First-principles data

With HSE06 hybrid DFT, we obtain for praseodymium vanadium oxide (PrVO₄) (I4₁/amd) an atomic volume of 14.8 Å³/atom.
Calculations on B₆As (Cmce) with r²SCAN+rVV10 yield an atomic volume of 9.7 Å³/atom.
With r2SCAN meta-GGA, we obtain for LaNbSn₂ intermetallic (Amm2) an atomic volume of 27.4 Å³/atom.
With r2SCAN meta-GGA, we obtain for Li2CaCrC2H2 (P63/mmc) an atomic volume of 11.3 Å³/atom.
Calculations on La2Mg3N4 (P3m1) with r2SCAN meta-GGA yield an atomic volume of 15.3 Å³/atom.
Calculations on cobalt indium fluoride (CoInF₇) (P2₁) with r²SCAN+U+rVV10 yield an atomic volume of 11.7 Å³/atom.
Calculations on La2Te3 (P-4m2) (no spin) with r²SCAN+rVV10 yield an atomic volume of 35.7 Å³/atom.
With r²SCANh, we obtain for nickel tin oxide (NiSnO₃) (R3̄) an atomic volume of 11.0 Å³/atom.